First-principles data

formula  space group  system  functional  remark  result
bare Cu(111)  -  reaction Ru(EtCp)2 → C14H17Ru* + H* (by C-H scission; Ru(EtCp)2 = bis(ethylcyclopentadienyl)ruthenium) at a full inhibitor layer of pyridine (bound by pyridine → C5H4N* + ½ H2; 4.7 per nm²), 1.48 nm² cell, gas at 10 Pa  transition-state theory on r2SCAN+rVV10  not checked against measurements; the inhibitors move aside, over an unknown barrier; with estimated vibrations  activation energy of the reaction from the adsorbed state, from the local Arrhenius slope at 250 °C 2.36 eV; base-10 logarithm of the Arrhenius A factor for reaction from the adsorbed precursor state in s⁻¹ at 250 °C 13.9; base-10 logarithm of the unimolecular rate constant from the adsorbed state in s⁻¹ at 250 °C -8.8; log10 of the backward rate constant (s⁻¹) at 250 °C 9.0; base-10 logarithm of the reactive sticking coefficient, 250 °C -22.2
atomistic model 2 of SiO2 on the (001) surface of silicon  -  regular Si-Si bond with added H and NH2 (charge 0; 0.4 Å into the Si from the interface; nearest its centre are Si at 0.5 Å, O at 1.4 Å and O at 1.5 Å) in a stack  PBEsol on HSE06 geometries  atoms' shifts narrowly missed their lab check; one small model of the interface  defect-induced Si 2p BE shift in the initial-state approximation (one atom, 0.5 Å from the defect center) -0.03 eV; defect-induced O 1s BE shift in the initial-state approximation (one atom, 1.4 Å from the defect center) -0.24 eV; defect-induced O 1s BE shift in the initial-state approximation (one atom, 1.5 Å from the defect center) 0.08 eV; defect-induced Si 2p BE shift in the initial-state approximation (one atom, 2.7 Å from the defect center) -0.12 eV; defect-induced Si 2p BE shift in the initial-state approximation (one atom, 2.9 Å from the defect center) 0.04 eV; defect-induced Si 2p BE shift in the initial-state approximation (one atom, 3.1 Å from the defect center) 0.15 eV
the gas-phase dissociation Ir(C5Me5)(CO)2 → Ir(C5Me5)(CO) + CO  -  -  B2GP-PLYP-D3(BJ)//ωB97X-D3(BJ)  not checked against measurements; a ground state's spin is unsure  bond dissociation energy (BDE) at 0 K 3.15 eV
manganese–rhodium neutral-atom pair in isolation  -  interaction energy as a fraction of the bare internuclear repulsion, lowest state identified  scalar-relativistic r2SCAN  not checked against measurements  screening function of the repulsive pair potential at 0.25 Å 0.176; screening function of the repulsive pair potential at 0.3 Å 0.136; screening function of the repulsive pair potential at 0.35 Å 0.107; screening function of the repulsive pair potential at 0.4 Å 0.0849; screening function of the repulsive pair potential at 0.45 Å 0.0683; screening function of the repulsive pair potential at 0.5 Å 0.0557
amorphous InGaZnO4 with a low mass density of 5.53 g cm⁻³  -  O atom (bonded to 2 Ga and 1 Zn; 3.05 Å from the defect) at interstitial H (charge -1; as a hydroxyl; nearest metals Zn at 2.5 Å, Zn at 2.5 Å, In at 2.6 Å, Ga at 2.7 Å and Ga at 2.9 Å)  LAK on r2SCAN geometries  such values missed their lab check; a learned potential made the glass; metals trap two of the electrons, and in HSE06 such forms are almost never as stable as charge +1  C_Q (e²qQ/h) of ¹⁷O 5.47 MHz
splitting of a free H2CS molecule into neutral HCS and H fragments  -  -  PBE0-D3(BJ)//ωB97X-D3(BJ)  not checked against measurements  bond dissociation energy (BDE) at 0 K 3.79 eV
V3B2  P4/mbm  -  r2SCAN+SOC  not checked against measurements  ballistic conductance per unit area across the (001) plane 0.695 ×10¹⁵ S/m²; ballistic conductance per unit area across the (100) plane 0.492 ×10¹⁵ S/m²; ballistic conductance per unit area across the (110) plane 0.481 ×10¹⁵ S/m²; ballistic conductance per unit area across the (101) plane 0.634 ×10¹⁵ S/m²; ballistic conductance per unit area across the (111) plane 0.596 ×10¹⁵ S/m²; orientation-averaged ballistic conductance per unit area 0.543 ×10¹⁵ S/m²
rhodium–xenon neutral-atom pair in isolation  -  lowest electronic state found, relative to the separated-atom limit  scalar-relativistic MP2  not checked against measurements  interaction energy ΔE_int at 1.4 Å 46.64 eV; interaction energy ΔE_int at 1.5 Å 29.81 eV; interaction energy ΔE_int at 1.6 Å 18.93 eV; interaction energy ΔE_int at 1.8 Å 7.179 eV; interaction energy ΔE_int at 2 Å 1.865 eV; interaction energy ΔE_int at 2.2 Å -0.169 eV
polar orthorhombic (Pca21) ZrO2 with Ce on 12.5% of the cation sites, with the dopants filling adjacent cation planes in turn, normal to the polar phase's b axis  -  stress-free, Zr28Ce4O64 cell, uniform polarization reversal through the tetragonal structure  DFT-PBEsol  the same calculation in r2SCAN+rVV10 missed its lab check; real films switch at far lower fields  intrinsic coercive field from the maximum slope of the switching path, forward 6.3 MV/cm; intrinsic coercive field from the maximum slope of the switching path, backward 6.4 MV/cm
MoF6* + SiI3* -> MoF5* + SiFI3* on Si-terminated Mo3Si (110)  -  -  r2SCAN+rVV10//rev-vdW-DF2  the same calculation in rev-vdW-DF2 missed its lab check; further bonds break past the saddle  activation energy relative to the separately adsorbed reactants 1.56 eV
Ru(0001) (clean surface)  -  reaction Ru(EtCp)(NC4H4) → Ru(EtCp)* + NC4H4* (Ru(EtCp)(NC4H4) = (ethylcyclopentadienyl)(pyrrolyl)ruthenium), 1.01 nm² surface unit cell, gas-phase pressure of 10 Pa  transition-state theory on optB88-vdW//r2SCAN+rVV10  r2SCAN+rVV10 missed its lab check on sticking probabilities; a higher saddle may lie on the way; crowded by its periodic images; the adsorbed molecule has a nearly broken bond  base-10 logarithm of the unimolecular rate constant from the adsorbed state in s⁻¹ at 250 °C 6.6
AlH2(N(CH3)3) on Al3Ti(110) terminated by aluminum  -  -  rev-vdW-DF2  this method missed its lab check  E_form using solid Al and CH4, NH3 and H2 gases as references 1.14 eV